DFT results

the pre-reactive complex in the gas-phase reaction of YCl₃ with CH₃CH(CH₃)OH forming Y(CH₃CH(CH₃)O)Cl₂ and HCl (in the singlet electronic state) was studied in ωB97X-D3(BJ), where its entropy at 298 K and 1 bar relative to the separated reactants equals -160.8 J/(mol K) and its total Hirshfeld charge on the first reactant's atoms equals -0.33 e.
A fluorine atom occupying an oxygen lattice site next to a potassium atom occupying a tin lattice site (F_{O}–K_{Sn}) in alpha-SnO (P4/nmm, no. 129) (charge 0, atom: O with 3 Sn at 2.13 to 2.15 Å and 1 K at 2.59 Å, 2.6 Å from the defect) was studied in r²SCAN, where its Bader charge of O (ground state) equals -1.31 e and its change in the Bader charge of O (from the perfect crystal) equals 0.01 e.
missing O atom with N added, near the boundary of amorphous HfO₂ on amorphous InGa₃Zn₂O₈ (depth in a-HfO₂ = 1.0 Å, relative to interface 1) was studied in HISS (remark: one site in one model; includes a wider rearrangement of the stack; a lower structure may be missing; the defect moves or rebonds away from this site; not checked against measurements), where its passivation reaction energy (negative if exothermic) exchanging atoms with N2 molecules (Fermi level at mid-gap of amorphous InGa3Zn2O8) equals -0.11 eV and its passivation reaction energy (negative if exothermic) from NH3, releasing 3/2 H2 (Fermi level at mid-gap of amorphous InGa3Zn2O8) equals 1.12 eV.
Ge migration by the vacancy mechanism in Ni (Fm-3m) (path: the lowest for long-range travel, on Ni's site, paired with a vacancy of Ni) was studied in RPBE, where its migration barrier equals 1.07 eV.